Simulation summary

PBE0-D3(BJ)//ωB97X-D3(BJ) gives the gas-phase abstraction TaCl5 + GeH3 → TaCl4 + GeH3Cl (remark: the same calculation in ωB97M-V missed its lab check on activation energies; strong spin-orbit coupling is left out) an activation enthalpy at 298 K (from separated reactants, doublet path) of -34.6 kJ/mol. r2SCAN+rVV10 predicts that the reaction Ge-O-H* + InMe3 → Ge-O-InMe2* + CH4 (next cycle's ligand exchange; following O-H* + GeCl4 → O-GeCl3* + HCl and then O-GeCl3* + H2O → O-GeCl2(OH)* + HCl and then O-GeCl2(OH)* + H2O → O-GeCl(OH)2* + HCl and then O-GeCl(OH)2* + H2O → O-Ge(OH)3* + HCl; the grafted Ge is bonded to one O of the surface) on hydroxylated α-cristobalite SiO2(101) (single silanols, 4.9 OH/nm²) (lateral cell size 1.63 nm²) has a highest occupied level of the slab (after the step, with any gaseous product gone, relative to vacuum) of -6.76 eV, a lowest unoccupied level of the slab (after the step, with any gaseous product gone, relative to vacuum) of -1.88 eV and a change in the cell's outward dipole (after the step, with any gaseous product gone, from the surface before the step) of -0.23 e Å. LAK on r2SCAN geometries predicts that a Ga atom (bonded to 4 O; 3.95 Å from the defect) at interstitial H (charge -1; as H on metal; nearest metals Zn at 1.7 Å, Zn at 1.9 Å, Zn at 2.0 Å, Zn at 3.1 Å and Zn at 3.4 Å) in amorphous oxide with a metal composition of In:Ga:Zn = 1:3:6 (remark: such values missed their lab check; a learned potential made the glass; usually not the lowest form at this charge; includes a lasting rearrangement of the glass; the sign means little, as η is near 1) has a quadrupole coupling C_Q of ⁷¹Ga of 13.9 MHz. r2SCAN-D4//ωB97X-D3(BJ) gives the gas-phase ion-pair formation e⁻ + YCp2H → YCp2⁺ + H⁻ + e⁻ (remark: not checked against measurements) a thermochemical threshold energy at 0 K of 7.19 eV. r2SCAN+rVV10//rev-vdW-DF2 gives the elementary step CHCNH* → CHCN* + H* on the Al/Cu-terminated θ-CuAl2(101) surface (remark: the same calculation in rev-vdW-DF2 missed its lab check) an activation barrier from the adsorbed reactant of 1.26 eV. transition-state theory with Eckart tunneling on r2SCAN-D4//ωB97X-D3(BJ) gives the gas-phase silylation Cu(hfac)(cod) + SiH4 → Cu(SiH3)(cod) + Hhfac (Hhfac: hexafluoroacetylacetone (enol), cod: 1,5-cyclooctadiene, hfac: hexafluoroacetylacetonate) (remark: not checked against measurements) a log10 of the rate constant in cm³ molecule⁻¹ s⁻¹ (100 °C, high-pressure limit) of -28.7, a log10 of the rate constant in cm³ molecule⁻¹ s⁻¹ (200 °C, high-pressure limit) of -25.3, a log10 of the rate constant in cm³ molecule⁻¹ s⁻¹ (300 °C, high-pressure limit) of -23.2 and a log10 of the rate constant in cm³ molecule⁻¹ s⁻¹ (400 °C, high-pressure limit) of -21.6. DD-PBE0 on HSE06 geometries gives substitutional nitrogen on the oxygen site next to substitutional lanthanum on the hafnium site in ordered Hf0.5Zr0.5O2 (Pc, #7) (polar orthorhombic phase, Hf and Zr in alternate (001) planes, charge +1, spin 1/2, on the O site with 2 Hf and 2 Zr at a mean 2.19 Å, about C1 symmetry, nucleus: Hf with 6 O at 1.97 to 2.27 Å and 1 N at 2.15 Å, 2.15 Å from the atom with the most spin) (remark: this charge is never the stable one; the isotropic part lacks core polarization) an isotropic ¹⁷⁷Hf hyperfine coupling a of -10.0 MHz and an axial ¹⁷⁷Hf hyperfine coupling b (A∥ = a + 2b) of -0.26 MHz. ωB97M-V/SMD//B3LYP-D4 predicts that the Si(NH2)2(OH)-NHSiH3 + H2O reaction in aqueous solution (Si–N cleavage, silicon nitride cluster model) (in water alone, 1 additional explicit solvent water, associative mechanism) (remark: this method missed its lab check) has an electronic energy of the reactant complex relative to the separated reactants of -36.2 kJ/mol, an electronic energy of the first transition state relative to the separated reactants (Si-O forms and 2 H transfers) of 21.4 kJ/mol, an electronic energy of the first intermediate relative to the separated reactants (adduct) of -66.4 kJ/mol, an electronic energy of the second transition state relative to the separated reactants (H transfer) of -11.4 kJ/mol, an electronic energy of the second intermediate relative to the separated reactants (adduct) of -13.0 kJ/mol and an electronic energy of the third transition state relative to the separated reactants (H transfer) of -10.7 kJ/mol. PBEsol on HSE06 geometries gives an O vacancy with added 2 H (charge +2; 5.9 Å into the amorphous InGa3Zn2O8 from the interface; nearest its centre are H at 1.0 Å, O at 1.7 Å and H at 1.8 Å) in a stack of amorphous HfO2 on amorphous InGa3Zn2O8 (remark: atoms' shifts narrowly missed their lab check; one small model of the interface; includes a wider rearrangement of the stack; atoms move off their sites; the passivant doesn't stay bonded at the defect) an initial-state O 1s binding-energy shift caused by the defect (one atom 2.9 Å from the defect's centre, the lower in value of 2 sorts there) of 0.49 eV, an initial-state O 1s binding-energy shift caused by the defect (one atom 2.9 Å from the defect's centre, the higher in value of 2 sorts there) of 0.59 eV, an initial-state In 3d binding-energy shift caused by the defect (one atom 3.0 Å from the defect's centre) of 0.31 eV, an initial-state Ga 2p binding-energy shift caused by the defect (one atom 3.1 Å from the defect's centre) of 0.50 eV, an initial-state Zn 2p binding-energy shift caused by the defect (one atom 3.4 Å from the defect's centre) of 0.20 eV and an initial-state O 1s binding-energy shift caused by the defect (one atom 3.6 Å from the defect's centre) of -0.56 eV. PBEsol ΔSCF on r2SCAN geometries gives substitutional titanium on the hafnium site next to substitutional indium on the hafnium site in m-HfO2 (charge -1, atom: Ti with 7 O at 1.83 to 2.40 Å, part of the defect) (remark: such values missed their lab check, which had only other elements) a core-level Ti 2p binding-energy shift (relative to Ti on Hf's site at charge 0) of -0.30 eV. r2SCAN+rVV10 gives antipolar Pbca-Hf0.25Zr0.75O2 with 6.25% of the host cations replaced by strontium and 3.12% of the oxygen sites left vacant to compensate (zero stress, one Zr23Hf7Sr2O62 special quasirandom structure (SQS)) an effective coordination number of Sr of 6.1, a mean bond length of Sr of 2.466 Å, an effective coordination number of Zr of 6.5, a mean bond length of Zr of 2.140 Å, an effective coordination number of Hf of 6.7 and a mean bond length of Hf of 2.128 Å. rev-vdW-DF2 gives oxygen atom on ruthenium (0001) at a Me-amd precoverage of 3.1 per nm² (1.59 nm² cell, Me-amd: N,N'-dimethylacetamidinate) (remark: this method missed its lab check on clean surfaces) a formation energy (against H2O(g) and H2(g)) of -0.59 eV.